First-principles data

According to HSE06, stannite-type Cu2ZnSiTe4 has a valence band complexity factor Nv*K* from HSE06 of 0.9, a smallest principal hole effective mass (HSE06) of 0.41 m_e, a largest principal hole effective mass (HSE06) of 0.45 m_e, a min[E_VB1(k) − E_VB2(k)] for the top two valence bands near the VBM (HSE06) of 0.05 eV, an assured Nv*K* for holes (HSE06) of 0.9 and an assured valence-band density of states effective mass at the HSE06 level of 0.40 m_e.
At the vdW-DF3-opt2 level, Zr5As2Te4 (R-3m) shows a magnetization M of 0.00 Bohr magnetons per atom.
According to r²SCAN, a (10-10)-oriented InTi3N2 surface (P6_3/mmc, no. 194) has an E_ads(O) from r2SCAN of -1.991 eV.
According to r²SCAN, the (001) surface of HfTi3As2 (I4mm) (slab: large) has a r2SCAN-calculated adsorption energy E_ads for NH3 of -1.08 eV.
At the revTPSS level, AlZr4N3 (P6_3/mmc, no. 194) shows a magnetization M of 0.00 Bohr magnetons per atom.
At the r2SCAN+rVV10 level, S8O (octasulfur monoxide) (Pca2_1, no. 29) shows an E_f of -0.13 eV/atom.
At the r2SCAN+rVV10 level, InSbTe3 (P21/m) shows a bulk modulus B of 25 GPa.
At the r2SCAN+rVV10, against HSE06's band edges level, As on Te's site in Cd4BeTe5 (I-4) shows an acceptor ionization energy of 0.33 eV and a min(ET − EV, EC − ET) for the deepest defect level of 0.33 eV.
At the r²SCAN level, U3Zr5N8 (R-3m) (remark: the magnetic order is undecided) shows a maximum local magnetic moment of 1.28 Bohr magnetons, a net magnetization of 0.28 T, a magnitude of the spin polarization at the Fermi level of 27 % and a ferromagnetic stabilization energy relative to the lowest competing magnetic order of 2 meV per magnetic atom.
According to PBEsol, ThOs2Ge2 (I4/mmm, no. 139) has a mass density of 13.97 g/cm^3, a decomposition energy (negative if stable) of 39 meV per atom and a N(EF) of 0.60 per eV per atom.
According to r²SCAN, Cu2GeTe2Se (Cmc21) has an E_f of -0.15 eV/atom.
According to r²SCAN, a (001)-oriented double perovskite Sr2MgUO6 surface has an E_surf of 1.11 J m-2.
According to r²SCAN, a (101)-oriented Sr4Hg3Sb surface (I4/mmm, no. 139) has an electron work function of 2.69 eV.
According to r²SCAN, La2IrZn3 (Cm, no. 8) has a volume of 21.5 Å^3/atom.
According to r²SCAN, a (121) slab of YbCl2 (ytterbium(II) chloride) (Pbca, no. 61) has an E_surf of 0.31 J m-2.
At the r²SCAN level, a (011)-oriented CeRuAl surface (Pnma, no. 62) shows an electron work function of 2.85 eV.